Computed values

## Si/Ti-terminated TiSi(210) with one Ti atom 0.4 Å below the surface replaced by Ru, axes b < c < a
rev-vdW-DF2 results
z(Ru) − z(top atoms of clean surface): -0.68 Å
deviation of the ruthenium atom from the regular lattice position: 0.26 Å
Ru–Si nearest-neighbour distance: 2.31 Å
Ru–Ti nearest-neighbour distance: 2.78 Å
QTAIM charge of Ru: -0.81 e
maximum host-atom displacement Δr_max: 0.15 Å